First-principles data

When VWAs$_4$ in Cm, No. 8 is calculated with r2SCAN, the spin wave stiffness is 500 meV Å² and the exchange stiffness is 1.5 pJ/m.
When the point defect $\mathrm{Se_{Sb}}$ in orthorhombic ZnSb is calculated with HSE06 (remark: further charges may be stable), the transition level above valence band (+1/-1) is 0.26 eV, the transition level below conduction band (+1/-1) is 0.36 eV, the transition level above valence band (-1/-3) is 0.62 eV and the transition level below conduction band (-1/-3) is 0.00 eV.
When CuSnSbSe3 in P21/m is calculated with r²SCAN with spin–orbit coupling (remark: The undoped crystal's own electrons and holes change the coefficient by 10 μV/K or more up to 10¹⁹ per cm³ at 600 K and up to 10²⁰ at 900 K, and the second set's often at heavier doping and lower temperature too. Those values, of which some even have their sign reversed, hang on the gap, and on giving electrons and holes the same relaxation time. r2SCAN usually makes a gap too narrow. HSE06 gives these bands a gap of 0.66 eV), the undoped Seebeck coefficient (third, 300 K) is -191 μV/K.
We ran r2SCAN on Nb$_3$V$_8$Pt in R3m, No. 160 and found that its field gradient Vzz (Pt) is 3.24 ×10²¹ V/m² and its field gradient's asymmetry (Pt) is 0.00.
When MgFeGe in P4/nmm, No. 129 is calculated with r²SCAN with spin–orbit coupling, the orbital moments (spins along c, Fe) is 0.062 μB and the orbital moments (spins along a, Fe) is 0.064 μB.
When InAl$_4$Sb$_5$ in Imm2, No. 44 is calculated with r²SCAN+rVV10, the rms displacement at 298 K (Sb, a) is 0.104 Å, the rms displacement at 298 K (Sb, b) is 0.100 Å and the rms displacement at 298 K (Sb, c) is 0.104 Å.
When the Mo$_x$W$_{1-x}$Se$_2$ (x = 0.75)/BiITe vdW heterojunction is calculated with HSE06 with a spin-orbit shift, the calculated lower sheet's gap is 0.974 eV and the calculated upper sheet's gap is 1.776 eV.
When the point defect $\mathrm{W_{U}}$ in ReO3-type UO$_3$ is calculated with r²SCAN with HSE06 band edges (remark: further charges may be stable; The perfect crystal gains by a distortion that a defect or a carrier set off in another calculation, so it is probably unstable at 0 K, and these numbers are for the undistorted form), the zero phonon line (electron capture at charge +1) is 1.99 eV and the emission peak if radiative (electron capture at charge +1) is 1.47 eV.
When CrNi$_6$Ir in I4/mmm, No. 139 is calculated with r²SCAN with spin–orbit coupling, the orbital moments (spins along c, Ir) is 0.113 μB, the orbital moments (spins along a, Cr) is 0.014 μB and the orbital moments (spins along a, Ir) is 0.115 μB.
We ran r2SCAN on CaLa$_2$Au in P4mm, No. 99 and found that its mean Bader charge (Ca) is 1.25 e, its mean Bader charge (La) is 0.25 e and its mean Bader charge (Au) is -1.74 e.
We ran r²SCAN+rVV10 on the Mössbauer hyperfine parameters of 197Au in AuScSnTe$_3$ in Cmcm, No. 63 and found that its quadrupole splitting (Au) is 0.30 mm/s, its field gradient Vzz (Au) is 2.64 ×10²¹ V/m² and its field gradient's asymmetry (Au) is 0.58.
We ran r²SCAN+U on CoF$_3$ in P3$_1$21, No. 152 and found that its calculated band gap is 2.66 eV.
When N vacancy in amorphous Si3N4 (mean over sites) is calculated with HSE06 (remark: this method missed its lab check in oxides; a learned potential made the glass; only 5 of 12 sites gave a value), the vertical level above valence band (charge +1 to 0) is 3.71 eV and the vertical level below conduction band (charge +1 to 0) is 0.57 eV.
When NaAuCl$_6$ in C2/m, No. 12 is calculated with r²SCAN+rVV10, the field gradient Vzz (Au) is 2.22 ×10²¹ V/m² and the field gradient's asymmetry (Au) is 0.32.
When Y$_2$Hf$_2$O$_5$Se$_2$ in I4/mmm, No. 139 is calculated with r2SCAN, the electron polaron mass is 1.2 m_e.
We ran r2SCAN on Pd$_2$PtAg in Cmmm, No. 65 and found that its width of hyperbolic range is 0.00 eV.